Calculated properties

When CsSF<sub>5</sub> in P2<sub>1</sub>/m is calculated with DFT-r2SCAN, the modulus of elasticity in shear is 4.4 GPa, the Young's modulus is 11.8 GPa, the Poisson ratio is 0.34, the mass density is 3.30 g/cm3, the bulk modulus B is 11.6 GPa and the Ranganathan–Ostoja-Starzewski anisotropy index is 2.7. We ran DFT-r2SCAN on La4Rh8P9 in Cmcm and found that its average QTAIM atomic volume of La is 19.7 Å3, its average QTAIM atomic volume of Rh is 16.7 Å3 and its average QTAIM atomic volume of P is 16.4 Å3.